First-principles data

| Compound | Symmetry | Case | Functional | Remark | Isotropic ²⁹Si hyperfine coupling a [MHz] | Axial ²⁹Si hyperfine coupling b (A∥ = a + 2b) [MHz] |
|---|---|---|---|---|---|---|
| diamond cubic Si | Fd-3m | Zn on Si's site next to interstitial Cu, charge +1, spin 1, about C3v symmetry, nucleus: Si with 3 Si at 2.35 Å, 1 Zn at 2.55 Å and 1 Cu at 2.58 Å, with the most spin, mean of 3 alike | DD-PBE0 on HSE06 geometries | the ground state is unsure; probably depends on the cell's size; the isotropic part lacks core polarization | -21.9 | -10.8 |